r2SCAN+rVV10 predicts that TaCl5 adsorbed on bare MgO(100) (coverage 0.71 per nm², intact) (remark: a bond of the surface opens) has a shortest Cl_ads–Mg_surf bond distance of 2.60 angstrom, a shortest Ta_ads–O_surf bond distance of 1.94 angstrom and a maximum change in Ta–Cl bond length upon adsorption of 0.119 angstrom.